{"formula": "amorphous phase of InGaZnO4 (270 K/ps quench)", "case": "In atom (bonded to 6 O; 3.24 Å from the defect) at an O vacancy (charge +2; the missing O was bonded to 3 In; nearest metals In at 2.3 Å, In at 2.5 Å, In at 2.7 Å, In at 3.2 Å and Ga at 3.5 Å)", "xc": "r2SCAN", "remark": "not checked against measurements; a learned potential made the glass; without the cell's charged background, about 0.2 eV higher per unit of positive charge; with the core hole its sign may differ", "initial-state ΔBE(In 1s) vs. the In mean in the defect-free film [eV]": -0.50, "initial-state contribution to the In 1s binding energy shift, referenced to the same atom with no defect present [eV]": -0.45}